{"formula": "Re_3/CH3–Si(111) (one CH3 on each top-layer Si atom)", "case": "unreacted adsorbed state", "xc": "rev-vdW-DF2", "remark": "the same calculation in r2SCAN+rVV10 missed its lab check; rests on an intact structure that is metastable against reacting with the surface; the flat form may be barely stable, or a saddle", "energy of the heaped or upright form less the flat-lying form [eV]": -0.50}
{"formula": "Zn_5 cluster on the clean GaAs(110) surface", "case": "unreacted adsorbed state", "xc": "GGA-PBEsol", "remark": "the same calculation in r2SCAN+rVV10 missed its lab check; the flat form isn't level", "energy of the heaped or upright form less the flat-lying form [eV]": 0.08}
{"formula": "a 5-atom Ni cluster on α-cristobalite SiO2(101) with 2.4 OSiMe3 and 2.4 OH per nm²", "case": "unreacted with the surface", "xc": "r²SCAN+rVV10", "remark": "this method missed its lab check; may include a change of the surface itself; an atom lies within the surface; rests on an intact structure that is metastable against reacting with the surface; the flat form isn't level", "energy of the heaped or upright form less the flat-lying form [eV]": -1.23}
{"formula": "a 5-atom Pt cluster on bare rutile TiO2(110)", "case": "unreacted with the surface", "xc": "r²SCAN+rVV10", "remark": "this method missed its lab check; depends on the slab's thickness", "energy of the heaped or upright form less the flat-lying form [eV]": -0.67}